First-principles data

Calculations on Y2IrO5 in #2 with r2SCAN (remark: the magnetic order is undecided) yield a largest atomic moment of 0.44 μB, a magnetisation of 0.11 T and a lead of parallel spins over the best other order of 0.0 meV per magnetic atom.
With r2SCAN, we obtain for MgFeAlTe4 in P3m1 a largest atomic moment of 3.45 μB, a magnetisation of 0.00 T and a lead of parallel spins over the best other order of -285 meV per magnetic atom.
Calculations on Mg3Ti3O8 in #12 with r²SCAN+U yield a largest atomic moment of 0.67 μB, a magnetisation of 0.00 T and a lead of parallel spins over the best other order of -22 meV per magnetic atom.
With r²SCAN+rVV10, we obtain for Li2Mn2Te3 in #164 a largest atomic moment of 4.33 μB, a magnetisation of 0.00 T and a lead of parallel spins over the best other order of -83 meV per magnetic atom.
Calculations on Fe2CuAuP2 in #8 with r²SCAN+rVV10 yield a largest atomic moment of 2.69 μB, a magnetisation of 0.02 T, a size of the spin polarisation at Fermi level of 6 % and a lead of parallel spins over the best other order of -62 meV per magnetic atom.
Calculations on V2Mn2C3 in #63 with r2SCAN yield a largest atomic moment of 2.55 μB, a magnetisation of 0.91 T, a size of the spin polarisation at Fermi level of 24 % and a lead of parallel spins over the best other order of 9.3 meV per magnetic atom.
Calculations on Fe2AlSb in #164 with r²SCAN+rVV10 (remark: the magnetic order is undecided) yield a largest atomic moment of 2.74 μB, a magnetisation of 0.83 T, a size of the spin polarisation at Fermi level of 44 % and a lead of parallel spins over the best other order of 0.0 meV per magnetic atom.
With r2SCAN, we obtain for CaTiRhAgBi3 in Pmm2 a largest atomic moment of 0.58 μB, a magnetisation of 0.00 T, a size of the spin polarisation at Fermi level of 0.00 % and a lead of parallel spins over the best other order of -15 meV per magnetic atom.
With r2SCAN, we obtain for Cu2Co3O5 in #156 a largest atomic moment of 2.16 μB, a magnetisation of 0.00 T and a lead of parallel spins over the best other order of -157 meV per magnetic atom.
With r²SCAN+U+rVV10, we obtain for Bi2Fe2O5 in #33 a largest atomic moment of 3.33 μB, a magnetisation of 0.00 T and a lead of parallel spins over the best other order of -26 meV per magnetic atom.
Calculations on CrFe3As3 in #11 with r²SCAN+rVV10 (remark: the magnetic order is undecided) yield a largest atomic moment of 2.96 μB, a magnetisation of 0.00 T, a size of the spin polarisation at Fermi level of 0.00 % and a lead of parallel spins over the best other order of -18 meV per magnetic atom.
Calculations on Zr2Nb5WFe11 in P-6m2 with r2SCAN (remark: the magnetic order is undecided) yield a largest atomic moment of 2.61 μB, a magnetisation of 0.94 T, a size of the spin polarisation at Fermi level of 5 % and a lead of parallel spins over the best other order of 0.0 meV per magnetic atom.